Computed values

Formula  System  Functional  Remark  Shortest bond from adsorbate Cl to surface Zn [Å]  Shortest bond from adsorbate Si to surface F [Å]  Largest change in Si–Cl bond distance upon adsorption [Å]  Largest change in Si–H bond distance upon adsorption [Å]
SiH2Cl2 on fluorinated wurtzite ZnO(0001) (5.6 bridging F/nm²)  non-dissociative adsorption, θ = 0.92 nm⁻²  r2SCAN+rVV10  the slab has an unscreened polarization field; at best metastable, as a reacted form is lower in r2SCAN+rVV10; a bond of the surface opens  2.35  1.70  0.345  0.023